Q: What does OFR2 give for an yttrium dopant on a strontium site (YSr) in Sr₃Pt (P312) (1-in-18 replacement) (remark: doubtful: it includes the strain energy of another functional's geometry)?
A: The substitution energy E_sub is 0.23 eV.

Q: What does PET-OMat-S+D3(BJ) (machine-learned potential) give for Si substituting for W in 2H-WSe2 (P63/mmc) (1 in 8)?
A: The substitution energy E_sub is 3.41 eV.

Q: What does PET-OMat-S (machine-learned potential) give for a silver dopant on a tin site (AgSn) in SnTi₃O₇ (P2₁/m) (1-in-4 replacement)?
A: The substitution energy E_sub is 2.01 eV.

Q: What does r²SCAN+SOC give for a gold dopant on a rhodium site (AuRh) (next to 3 Ge and 8 Zn) in ordered RhZn₂Ge₀.₅Si₀.₅ (P6̄m2) (1-in-8 replacement)?
A: The substitution energy E_sub is 1.53 eV.

Task: estimate the SOGGA11 result for Cl substituting for B in WB (C2/c) (1 in 14) (remark: doubtful: it includes the strain energy of another functional's geometry).
Answer: substitution energy E_sub 6.04 eV

Task: estimate the TPSS result for a cadmium dopant on a gallium site (CdGa) (site 1 of 3) in In₃Ga₃As₂Sb₄ (Pmm2) (1-in-6 replacement) (remark: doubtful: it includes the strain energy of another functional's geometry).
Answer: substitution energy E_sub 0.65 eV

Task: estimate the r²SCAN result for a titanium dopant on a scandium site (TiSc) in ScCu₂Al (Fm3̄m) (1-in-8 replacement).
Answer: substitution energy E_sub 0.34 eV

Task: estimate the GGA-PBEsol result for a platinum dopant on a silver site (PtAg) in Ca₄AuAg₂ (R3̄m) (1-in-8 replacement).
Answer: substitution energy E_sub -1.40 eV

Q: What does r²SCAN give for a cobalt dopant on a nickel site (CoNi) (14-fold site) in Ni₂Ge (P6₃/mmc) (1-in-24 replacement)?
A: The substitution energy E_sub is 0.51 eV.

Q: What does r²SCAN+SOC give for a palladium dopant on a copper site (PdCu) in RuCu₃Al₈ (Pm3̄m) (1-in-6 replacement)?
A: The substitution energy E_sub is -1.29 eV.

Q: What does r²SCAN+SOC give for Rh substituting for Mo in gamma-MoC (P-6m2) (1 in 18)?
A: The substitution energy E_sub is 1.89 eV.

Q: What does LDA give for a chlorine dopant on an iodine site (ClI) (1-fold site) in TeI₄ (P1̄) (1-in-24 replacement) (remark: doubtful: it includes the strain energy of another functional's geometry)?
A: The substitution energy E_sub is -0.20 eV.

Task: estimate the LDA result for Co substituting for Ir in Ti2Ir2Au (P4/mbm) (1 in 12) (remark: doubtful: it includes the strain energy of another functional's geometry).
Answer: substitution energy E_sub 0.64 eV

Q: What does r²SCAN+D3(BJ) give for a lithium dopant on a zinc site (LiZn) in Rb₂ZnGeSe₄ (I4̄2m) (1-in-4 replacement)?
A: The substitution energy E_sub is 0.33 eV.

Task: estimate the GGA-PBEsol result for Be substituting for Sn in Au5Sn (R32) (1 in 4) (remark: doubtful).
Answer: substitution energy E_sub 0.64 eV

Q: What does optB88-vdW give for a titanium dopant on a niobium site (TiNb) in ZrNbRuC (P6̄m2) (1-in-8 replacement) (remark: doubtful: it includes the strain energy of another functional's geometry)?
A: The substitution energy E_sub is -0.52 eV.

Q: What does MACE-MPA-0+D3(BJ) (machine-learned potential) give for Ba substituting for Sr in tetragonal SrTiO3 (I4/mcm) (1 in 8)?
A: The substitution energy E_sub is 0.45 eV.

Q: What does GGA-PBEsol give for a lead dopant on a gallium site (PbGa) (next to 4 As) in ordered GaAs₀.₈Sb₀.₂ (I4̄) (1-in-20 replacement) (remark: doubtful)?
A: The substitution energy E_sub is 1.41 eV.

Task: estimate the TM result for an aluminum dopant on a tin site (AlSn) in MgAg₂Sn (P4/mmm) (1-in-8 replacement) (remark: doubtful: it includes the strain energy of another functional's geometry).
Answer: substitution energy E_sub 0.37 eV

Q: What does GGA-PBEsol give for a manganese dopant on a hafnium site (MnHf) (6-fold site) in Hf₃Ge₂ (P4/mbm) (1-in-18 replacement)?
A: The substitution energy E_sub is 2.06 eV.

Q: What does HSE06 give for a barium dopant on a strontium site (BaSr) in Sr₂TiAlO₆ (Fm3̄m) (1-in-8 replacement)?
A: The substitution energy E_sub is 0.56 eV.

Q: What does rVV10 give for a tantalum dopant on a zirconium site (TaZr) (site 1 of 2) in ordered Hf₀.₆Zr₀.₄Se₁.₂Te₀.₈ (P3m1) (1-in-6 replacement)?
A: The substitution energy E_sub is 2.00 eV.

Task: estimate the HSE06 result for a lutetium dopant on a zirconium site (LuZr) in Cs₂Cu₂ZrTe₄ (C222) (1-in-4 replacement) (remark: doubtful: it includes the strain energy of another functional's geometry).
Answer: substitution energy E_sub 0.68 eV

Task: estimate the LDA result for Hf substituting for Y in cubic Laves phase YCo2 (Fd-3m) (1 in 8) (remark: doubtful: it includes the strain energy of another functional's geometry).
Answer: substitution energy E_sub -0.50 eV

Task: estimate the HSE06 result for a zirconium dopant on a titanium site (ZrTi) in B19 TiPd (Pmma) (1-in-16 replacement) (remark: doubtful: the cells may differ in a second way, such as a distortion that only some of them made, so their differences needn't come from the stated change).
Answer: substitution energy E_sub -0.21 eV

Q: What does GGA-PBEsol give for a selenium dopant on a cadmium site (SeCd) in B1 CdS (1-in-27 replacement)?
A: The substitution energy E_sub is 1.93 eV.

Task: estimate the r²SCAN result for a cadmium dopant on an indium site (CdIn) in ScZr₉In₂ (P4/mmm) (1-in-8 replacement).
Answer: substitution energy E_sub 0.78 eV

Task: estimate the LDA result for an arsenic dopant on a selenium site (AsSe) (site 3 of 4) in Cd₂HgSe₂Te (Cm) (1-in-12 replacement) (remark: doubtful: it includes the strain energy of another functional's geometry).
Answer: substitution energy E_sub 1.59 eV

Task: estimate the SevenNet-0 (machine-learned potential) result for a nitrogen dopant on a carbon site (NC) (next to 3 Cr and 3 Hf) in Hf₃CrAl₂C₂ (P3m1) (1-in-8 replacement).
Answer: substitution energy E_sub -1.49 eV

Q: What does r²SCAN give for Cd substituting for Zn (8-fold site) in Ca2Ag4Zn3Al (C222) (1 in 9)?
A: The substitution energy E_sub is 0.08 eV.

Task: estimate the GGA-PBEsol result for a gallium dopant on a silicon site (GaSi) in BaSiSe₃ (C2/m) (1-in-8 replacement).
Answer: substitution energy E_sub 0.79 eV

Task: estimate the LDA result for a cadmium dopant on a gallium site (CdGa) in ordered Ba₀.₅Ca₀.₅ZnGa (P3̄m1) (1-in-8 replacement) (remark: doubtful: it includes the strain energy of another functional's geometry).
Answer: substitution energy E_sub 0.54 eV